AgAu (P4/mmm), (101) surface plane, 7.0 Å slab
functional: GGA-PBE
remark: doubtful: it includes the strain energy of another functional's geometry
γ_surf: 0.72 J m⁻²

beta-PbO (Pbcm), sheet, 3 layers
functional: DFT-LDA
cleavage energy Ecl: 0.27 J m⁻²

PbCd5S5Te (Cm)
functional: GGA-PBE
remark: doubtful
hole effective mass (harmonic mean over directions): 0.915 m_e

HfRu2IrO8 (Pmmm), neutral O-site vacancy (next to 1 Hf and 2 Ru), 24-site supercell
functional: GGA-PBE
average outward movement of the atoms coordinating the defect site: -0.007 Å
largest host-atom relaxation distance: 0.119 Å

chalcopyrite AgInTe2, (110) surface plane, 4.5 Å slab
functional: HSE06@PBE
calculated minimum direct band gap: 2.327 eV
experiment: bulk AgInTe2 (I-42d): smallest direct gap = 1.12 eV (300 K, absorption)

ReNCl4 (I4), S dopant on a N site, site fraction 1/4
functional: rev-vdW-DF2
calculated width of the largest electronic gap close to EF: 0.826 eV
calculated electronic gap between occupied and empty levels: 0.000 eV

tetradymite-type Sb2SeTe2, two-dimensional structure, 2-layer
functional: rVV10
cleavage energy Ecl: 0.43 J m⁻²

TiMo3CN3 (P3m1)
functional: GGA-PBEsol
D(E) averaged from about 0.4 eV below to about 0.4 eV above EF: 0.330 states/eV per atom

RuSi2 (Fm-3m)
functional: r²SCAN
D(E) averaged from about 0.4 eV below to about 0.4 eV above EF: 0.593 states/eV per atom

SnSi3Ge4 (I-42m), neutral Ge interstitial, 32-atom cell
functional: r²SCAN
largest host-atom relaxation distance: 0.205 Å

YBiAlGaO6 (R3)
functional: GGA-PBE
remark: doubtful: it includes the strain energy of another functional's geometry
mixing energy relative to Bi2AlGaO6 and Y2AlGaO6 in the R3 structure: 11.85 meV atom⁻¹

PbSnSe3 (R3m), two-dimensional structure, number of layers: 1
functional: rev-vdW-DF2
remark: doubtful
workfunction: 5.95 eV

In4Ga4P2SbAs5 (Fmm2)
functional: GGA-PBE
formation enthalpy: -0.25 eV/atom

In, (001) surface slab, about 11 Å thick, with tin in place of the outermost indium
functional: GGA-PBE
workfunction: 4.07 eV

Mo3ReS5Se3 (Pm), P substituting for Se (site 2 of 3), 1 in 6
functional: GFN1-xTB (tight binding)
remark: doubtful: it relaxed to a cell whose proportions differ from the given one's by over 8%
D(E) averaged from about 0.4 eV below to about 0.4 eV above EF: 0.214 states/eV per atom

CdZnSe2 (Cm), (010) surface, 4.1 Å film
functional: PBE0@PBE
valence band maximum below the vacuum level: 6.98 eV

WN2 (Fd-3m), Ge dopant on a N site, site fraction 1/16
functional: GGA-PBE
calculated electronic gap between occupied and empty levels: 0.000 eV

ordered Sn0.25Si0.25Ge0.5 (P3m1), neutral Ge-site vacancy (next to 3 Ge and 1 Sn), 36-site supercell
functional: r²SCAN
D(E) averaged from about 0.4 eV below to about 0.4 eV above EF: 0.158 states/eV per atom

C15 ZrZn2, neutral antisite Zn on the Zr sublattice, 24-site supercell
functional: AM05
D(E) averaged from about 0.4 eV below to about 0.4 eV above EF: 0.753 states/eV per atom

Cd2AsCl (R3m)
functional: PET-MAD-S 1.6 (machine-learned potential)
Voigt–Reuss–Hill shear modulus: 11.45 GPa
VRH-averaged elastic modulus E: 30.90 GPa
single-crystal elastic constant C11: 70.26 GPa
single-crystal elastic constant C12: 41.46 GPa
single-crystal elastic constant C13: 17.17 GPa
single-crystal elastic constant C33: 39.61 GPa

YScN2 (Cm), neutral antisite Sc on the Y sublattice (site 3 of 3), 36-site supercell
functional: GGA-PBEsol
average outward movement of the atoms coordinating the defect site: -0.068 Å
largest host-atom relaxation distance: 0.079 Å

B-Ta2O5 (C2/c)
functional: GGA-PBEsol
formation enthalpy: -2.90 eV/atom
experiment: Ta2O5 (β): formation enthalpy = -489 kcal/mol (powder, 298.15 K, combustion bomb calorimetry)

CdBiS2Br (C2/m)
functional: GGA-PBEsol
remark: doubtful: it includes the strain energy of another functional's geometry
formation enthalpy: -0.71 eV/atom

ordered Sn0.1Ge0.9 (Cm), neutral Ge-site vacancy (site 7 of 9), 30-site supercell
functional: GGA-PBE
average outward movement of the atoms coordinating the defect site: -0.501 Å
largest host-atom relaxation distance: 1.855 Å

CdZn3Sn2O8 (Imm2), neutral Cd-on-Sn antisite, 28-atom cell, from the pure elements
functional: SevenNet-l3i5+D3(BJ) (machine-learned potential)
formation enthalpy: 4.81 eV

TiSnS3Se (P3m1), Sb dopant on a S site (site 1 of 3), (0001)-oriented, in-plane biaxial strain of +1.6%, 1 of 12 sites doped
functional: SevenNet-0+D3(BJ) (machine-learned potential)
substitutional energy: 1.25 eV

Na2Au (I4/mcm), (100) surface plane, 11.1 Å slab
functional: GGA-PBE
remark: doubtful
D(E) averaged from about 0.2 eV below to about 0.2 eV above EF: 0.357 states/eV per atom

SnSe2, Bi dopant on a Sn site in a sheet, Bi doping level: 14.3%
functional: HSE03
electron affinity χ: 6.13 eV

CoSi2, (110) film, about 11 Å thick, with Cu for the outermost Si
functional: WC
workfunction: 4.42 eV

hexagonal LiO (P63/mmc), neutral O vacancy, 32-atom cell, O-rich
functional: GGA-PBE
formation enthalpy: 0.70 eV

In2Al3P5 (Imm2)
functional: GGA-PBE
calculated minimum direct band gap: 1.284 eV

VPt3 (Pm-3m), neutral B interstitial, 32-atom cell
functional: GGA-PBE
D(E) averaged from about 0.4 eV below to about 0.4 eV above EF: 0.982 states/eV per atom
near-EF spin polarization: 74.77 %
total magnetic moment per cell: 11.96 Bohr magnetons
maximum atom-resolved spin moment: 1.584 Bohr magnetons